Simulation summary

According to HISS, vacant O site near the junction of HfSiO₄ with the (001) surface of Si (2.7 Å into the amorphous HfSiO4 from interface 1, the upper (001) face of Si against HfSiO4, total charge 0, reaction: the O vacancy + H2 → 2 H on its cations) (remark: one path at one site in one model; an end point may not be fully relaxed; the path dips below its end; the end differs between HSE06 and r2SCAN; not checked against measurements) has a final-state energy on the reaction path, measured from the unreacted neutral site and isolated H₂ of -0.78 eV. According to RPBE, vacant O site near the junction of SiO₂ with the (001) surface of Ge (0.5 Å into the amorphous SiO2 from interface 1, total charge 0, reaction: Si-Ge + H2 → Si-H + H-Ge) (remark: one path at one site in one model; an end point may not be fully relaxed; may include a change elsewhere in the stack; not checked against measurements) has a final-state energy on the reaction path, measured from the unreacted neutral site and isolated H₂ of 0.88 eV.